DFT results

The (100) surface of CaRh2GaSi (space group P4/nmm) (4.1 Å film) was studied in r2SCAN, where its specific surface energy equals 1.41 J/m^2.
Within DD-r2SCANH, a neutral selenium vacancy in LaAgOSe (space group P4/nmm, No. 129) (simulation box of 32 atoms) is found to have a calculated largest gap near EF of 2.128 eV and a calculated HOMO-LUMO energy gap ΔEHL of 2.128 eV.
Neutral sulfur on the selenium site (site 1 of 9) in Ta4MoSSe9 (space group R3m, No. 160) (simulation box of 45 atoms) was studied in rVV10, where its DOS within ~0.4 eV of EF equals 0.571 states/eV per atom.
The (010) surface of Ca6S5 (space group C2/m, No. 12) (17.9 Å thick) was studied in WC (remark: doubtful: it includes the strain energy of another functional's geometry), where its specific surface energy equals 0.94 J/m^2.